Computed values

rutile MgF2 in P4_2/mnm, no. 136, Fe_i / DD-RSH-CAM (remark: the guest may have taken a host atom's site) / d_min(Fe–F), q = +2 1.87 Å / d_min(Fe–F), q = -1 2.10 Å / d_min(Fe–F), q = -2 2.12 Å